Compound & Space group & Case & Method & Remark & Result \\
\hline
reaction Si(OH)2(CH3)(OSiH3) + HCl → SiCl(OH)2(CH3) + SiH3(OH) in aqueous solution & - & solutes in molecular (undissociated) form, 1 M in pure water, implicit solvation only & PBE0-D3(BJ)/SMD//B3LYP-D4 & checked against only a few measurements & ΔG_rxn at 25 °C 3.0 kJ/mol \\
gaseous OsS & - & name: osmium monosulfide & PBE0-D3(BJ)//ωB97X-D3(BJ) & not checked against measurements; a ground state's spin is unsure & adiabatic ionization potential 8.20 eV \\
AlMe2Cl adsorbed on diamond(111), with one H on each top C atom & - & molecularly adsorbed at 1.14 per nm² & r2SCAN+rVV10 & - & adsorption-induced deformation energy of the surface 0.00 eV; adsorbate deformation energy 0.02 eV; adsorbate-surface interaction energy relative to the deformed fragments -0.47 eV; nonlocal correlation contribution to the adsorption energy (dispersion) -0.32 eV \\
gas-phase dissociative electron attachment e⁻ + SiMe3(Me-amd) → SiMe3⁻ + Me-amd & - & Me-amd: N,N'-dimethylacetamidinato & PBE0-D3(BJ)//ωB97X-D3(BJ) & not checked against measurements & thermodynamic threshold (T = 0 K) 3.17 eV \\
polar orthorhombic (Pca21) HfO2 with La on 12.5% of the cation sites and Mo on 6.25% of the cation sites & - & stress-free, one quasi-random Hf26La4Mo2O64 cell & r2SCAN+rVV10 & - & effective coordination of O atoms 3.1; average bond length of O 2.115 Å \\
amorphous InGaZnO4 generated with a cooling rate of 270 K/ps & - & O atom (bonded to 2 In and 1 Zn at 1.86 to 2.06 Å), quenched, defect-free, sample ID 4 & r2SCAN with semicore states & such values missed their lab check; a learned potential made the glass & C_Q (e²qQ/h) of ¹⁷O 5.34 MHz \\
AlNi & Pm-3m, No. 221 & freestanding 1.82-nm-thick (110)-oriented thin film, 9-atomic-layer slab, ordered H adsorption on the top side at a coverage of 8.6 × 10¹⁴ atoms/cm² & r2SCAN meta-GGA & - & optimized spacing between layers 1 and 2, counted from the top surface 2.011 Å; optimized spacing between layers 2 and 3, counted from the top surface 2.044 Å; optimized spacing between layers 3 and 4, counted from the top surface 2.022 Å \\
SiGe & F-43m & recoiling Si atom, bonded to 4 Ge, 144-atom cell at 0 K, kicked along [1 1 0.17], 28° from pointing at a bonded neighbour, on a line that passes 0.5 Å from the Si atom 3.9 Å ahead & r2SCAN molecular dynamics & not checked against measurements & stored energy E_stored of the relaxed displacement damage from a primary knock-on atom of 22.6 eV 2.96 eV; stored energy E_stored of the relaxed displacement damage from a primary knock-on atom of 24.8 eV 2.87 eV; stored energy E_stored of the relaxed displacement damage from a primary knock-on atom of 35.7 eV 2.97 eV; stored energy E_stored of the relaxed displacement damage from a primary knock-on atom of 42.8 eV 7.15 eV \\
Ru(0001)-(2×2) with 0.25 ML of O in hcp sites & - & C atom (bonded to H, O and 2 C) of intact adsorbed AlMe2(OiPr), coverage 0.99 × 10¹⁴ cm⁻² & r2SCAN on r2SCAN+rVV10 geometries & - & ground-state QTAIM charge of C 0.42 e; Bader charge on C in the core-hole state, including the charge of the hole -0.62 e; Bader electrons gained by the adsorbate upon core-hole creation (overestimates the charge transfer) 0.36 \\
gas-phase reaction CHF3 → CF2 + HF & - & - & transition-state theory on CCSD(T)//PBE0-D3(BJ) with Lindemann falloff & the same calculation in ωB97M-V missed its lab check on main-group rates & log10(k/s⁻¹) at 300 °C and 100 Pa N2 -14.7 \\
HfO2 in the polar orthorhombic Pca2_1 structure with Y replacing 6.25% and Si replacing 3.12% of the cations, charge-balanced by vacancies on 1.56% of the O sites & - & zero stress, one Hf29Y2SiO63 special quasirandom structure (SQS) & r2SCAN+rVV10 & - & effective coordination of O atoms 3.2; average bond length of O 2.099 Å \\
pristine W(110) & - & N atom (in C4H12N2Sn; bonded to 2 C and Sn, and to W of the surface) of reacted Sn(NMe2)4 (split into C4H12N2Sn (on W) and 2 × C2H6N (on W)), coverage 0.88 × 10¹⁴ cm⁻² & RPBE ΔSCF on r2SCAN+rVV10 geometries & its lab check passed, but had no case like this; other products may be lower & N 1s BE (vs. E_F, one-point calibration to experiment) 398.52 eV \\
amorphous Ga-Zn-O with Ga:Zn = 2:1 & - & Ga atom (bonded to 4 O; 3.41 Å from the defect) at an O vacancy (charge 0; the missing O was bonded to 1 Ga and 2 Zn; nearest metals Zn at 1.3 Å, Ga at 1.8 Å, Zn at 2.8 Å, Ga at 3.0 Å and Zn at 3.1 Å) & LAK on r2SCAN geometries & such values missed their lab check; a learned potential made the glass; includes a lasting rearrangement of the glass & NQCC C_Q for Ga-71 -14.1 MHz \\
polar orthorhombic (Pca21) ZrO2 with Er on 6.25% of the cation sites and compensating vacancies on 1.56% of the O sites & - & (001) film at +2% biaxial strain, one quasi-random Zr30Er2O63 cell, single domain, axis 1 the long one and 3 along the polarization as counted from fluorite & r2SCAN meta-GGA & not checked against measurements & elastic constant C44 74 GPa; elastic constant C55 49 GPa; elastic constant C66 83 GPa \\
bixbyite In2O3 & - & Ge substituting for In complexed with C substituting for O, +3 charge state, on the indium site with 6 oxygen neighbors between 2.13 and 2.23 Å & r2SCAN meta-GGA & such values missed their lab check, which had only other elements & In 3d binding energy shift relative to defect-free bulk in the initial-state approximation (single atom 3.1 Å from the defect centre) 1.07 eV; initial-state In 3d core-level binding-energy shift relative to the perfect crystal (single atom 3.3 Å from the defect center, lower value of the 2 inequivalent sites at that distance) 1.01 eV; initial-state In 3d core-level shift (CLS, binding-energy scale) from pristine bulk for one atom in the shell 3.3 Å from the defect center, higher in value of the shell's 2 site classes 1.32 eV; In 3d binding energy shift relative to defect-free bulk in the initial-state approximation (single atom 3.6 Å from the defect centre) 1.24 eV; In 3d binding energy shift relative to defect-free bulk in the initial-state approximation (single atom 4.0 Å from the defect centre) 1.38 eV; In 3d binding energy shift relative to defect-free bulk in the initial-state approximation (single atom 4.2 Å from the defect centre) 1.22 eV \\
isolated neutral Ne–Hf atom pair & - & lowest-energy state found, separate α and β spatial orbitals & scalar-relativistic CCSD(T) & unlike r2SCAN's & number of spin-up minus spin-down electrons with the atoms 1 Å apart 2; number of spin-up minus spin-down electrons with the atoms 1.1 Å apart 2; number of spin-up minus spin-down electrons with the atoms 1.2 Å apart 2; number of spin-up minus spin-down electrons with the atoms 1.3 Å apart 2; number of spin-up minus spin-down electrons with the atoms 1.4 Å apart 2; number of spin-up minus spin-down electrons with the atoms 1.5 Å apart 2 \\